Task: estimate the DFT-r2SCAN result for C2GaInV4 (P-6m2).
Answer: nearest-neighbour V–C distance 2.01 angstrom, nearest-neighbour V–Ga distance 2.69 angstrom and nearest-neighbour V–In distance 2.91 angstrom

Task: estimate the r2SCAN+U result for Sr7CaMn3Ti5O24 (Cm).
Answer: magnetic moment 0.00 μB per atom

Task: estimate the DFT-r2SCAN result for C15 Ir2Y.
Answer: real part of the dielectric constant at a wavelength of 633 nm -6.8 and imaginary part of the dielectric constant at a wavelength of 633 nm 39

Task: estimate the DFT-r2SCAN result for Au2GeMg (P2_1/m).
Answer: mean atomic volume 18.3 Å3/atom

Q: What does r2SCAN shifted to the HSE06 gap give for Al6CaMg2O12 (P-6)?
A: The refractive index for 589 nm light polarised normal to the c axis is 1.75 and the refractive index along the c axis at 589 nm is 1.73.

Q: What does DFT-r2SCAN give for AgCoZr4 (P4/mcc)?
A: The average imaginary part of the interband relative permittivity (800–2500 nm) is 58.

Task: estimate the r2SCAN+U result for CrO3Sc (Pnma).
Answer: energy separation to the next valence band of the same spin 0.00 eV

Task: estimate the DFT-r2SCAN result for Al8CeMn4 (I4/mmm).
Answer: mean atomic volume 15.8 Å3/atom

Q: What does DFT-r2SCAN give for Nb2MnSi3 (P63/mmc)?
A: The Nb 4d electron count per atom (filled states) is 4.4, the mean energy of the filled niobium 4d states measured from the Fermi level is -2.76 eV, the Mn 3d electron count per atom (filled states) is 6.1, the mean energy of the filled manganese 3d states measured from the Fermi level is -2.03 eV, the Si 3p electron count per atom (filled states) is 2.8 and the mean energy of the filled silicon 3p states measured from the Fermi level is -5.15 eV.

Task: estimate the DFT-HSE06 result for Cl6NiRuTl (P312).
Answer: calculated minimum direct band gap 1.94 eV

Task: estimate the DFT-r2SCAN result for Ag3Ba2Mg5 (Ibam).
Answer: mean Bader basin volume V_Bader of Ba 31.0 Å³, mean Bader basin volume V_Bader of Mg 16.9 Å³ and mean Bader basin volume V_Bader of Ag 44.7 Å³

Task: estimate the r2SCAN+rVV10 result for Ba2Bi3Pt (Fmmm).
Answer: real part of the dielectric constant at a wavelength of 633 nm 4.6 and imaginary part of the dielectric constant at a wavelength of 633 nm 17